Simulation summary

Compound, Case, Method, Remark, Result
amorphous SiO2 surface with 1.4 free OH/nm², "etch step (*O)Si(OH)3 + H2O(g) → *OH + Si(OH)4(g) (H2O breaking the last Si-O back bond; once the site has reacted with 2 H2O), scission of the 1.63 Å bond at the Si with starting Si-O bonds of 1.61, 1.63, 1.63 and 1.63 Å, in-plane cell area 1.45 nm²", HSE06-D3(BJ)//r2SCAN+rVV10, "r2SCAN+rVV10 missed its lab check on barriers; one patch of a glass that a learned potential made; one site of one small amorphous model; the reference surface relaxed to a lower form; the surface is metastable, as it has a lower form", "Ea (from the adsorbed state) 1.61 eV; barrier height relative to the separated reactants 0.94 eV; transition-state energy relative to the adsorbed products 1.13 eV; maximum energy increase from any state to any later state along the reaction path, counting desorption 1.62 eV"
"2×1 dimer-reconstructed diamond(100) surface, one H per dimer atom", "etch step (*C)2(*CH)CH + Cl(g) → (*C)2(*CH)C• + HCl(g) (Cl• taking H), 1.01 nm² surface cell", RPBE//r2SCAN+rVV10, "r2SCAN+rVV10 missed its lab check on barriers; no saddle was found; semilocal DFT tends to lower or remove radicals' barriers; the gas has taken charge in one state, which semilocal DFT tends to put too low", Ea from the adsorbed state 0.70 eV
δ-ZnCl2(100), "ligand transfer Cl* + Hacac → acac* + HCl, which hands acac to a top Zn atom (originally bonded to 4 Cl), 1.82 nm² cell", rev-vdW-DF2//r2SCAN+rVV10, r2SCAN+rVV10 missed its lab check on barriers; a lower path may exist, Ea from the adsorbed state 1.46 eV; TS energy relative to separated reactants 0.83 eV; ETS − E_products(ads) 0.25 eV
clean GaP(110), "etch step (*Br)2(*PH)GaBr → the surface without it + GaBr3(g) (GaBr3 leaving; once the site has reacted with 3 HBr), 1.25 nm² surface cell", ωB97M-V//r2SCAN+rVV10, not checked against measurements; no saddle was found, energy barrier 1.51 eV
six-coordinate site of α-AlF3(01-12), "ligand transfer F* + AlCl(CH3)2 → CH3* + AlFCl(CH3), which hands CH3 to a top Al atom (originally bonded to 6 F; already with 1 CH3 in place of as many F), 1.92 nm² surface cell", r2SCAN+rVV10, this method missed its lab check on barriers; a lower path may exist, Ea from the adsorbed state 2.19 eV; TS energy relative to separated reactants 0.01 eV; ETS − E_products(ads) 0.54 eV
otherwise clean GaAs(001) with the c(4×4)α reconstruction, "reaction PH3(g) + Cl* → PH2* + HCl(g) (exchange with a surface group; the molecule's H atom bonds to the surface group's Cl atom, and the rest of the molecule stays on the surface) at a surface Ga atom, adjacent As capped with H, central dimer of the block, 1.28 nm² supercell", RPBE//r2SCAN+rVV10, not checked against measurements; the barrier may be largely the molecule's release from another site, Ea from the adsorbed state 1.60 eV; transition state energy with respect to the isolated reactants 1.31 eV; barrier for the back reaction of the adsorbed products 0.12 eV
"TiN(111), with a full layer of NH in the places of the next N", "reaction N-H* + SiH2(NEt2)2 → N-SiH2(NEt2)* + HNEt2 (first ligand exchange), 0.93 nm² cell", r2SCAN+rVV10, this method missed its lab check on barriers; a higher saddle may lie on the way; crowded by its periodic images, Ea from the adsorbed state 0.96 eV; transition state energy with respect to the isolated reactants 0.12 eV
otherwise clean Si0.5Ge0.5(001)-(2×1) coherently strained to Si (−2.0% strain), "reaction AsH* → As* + H* (decomposition of an adsorbed fragment; the group's H moves to a surface Si atom that is two bonds from its site) bridging the two atoms of one dimer (Si and Si), 2.36 nm² surface cell", rev-vdW-DF2//r2SCAN+rVV10, r2SCAN+rVV10 missed its lab check on barriers; one random arrangement of the alloy, activation energy Ea 0.53 eV; reverse activation energy 0.60 eV